orthorhombic B₅N₃As₂ (space group Imm2), on the lattice of B5N3P2 by mBEEF (remark: doubtful) => refractive index at 589 nm 2.649
cubic TiCs₂TeO₆ (space group Fm3̄m) by r²SCAN (remark: doubtful: two programs disagree under PBEsol) => refractive index at 589 nm 3.030, refractive index at 193 nm 2.360, extinction coefficient at 193 nm 0.870
CsBC (space group P63/mmc) by r²SCAN (remark: doubtful) => refractive index at 589 nm 2.828, refractive index at 193 nm 2.230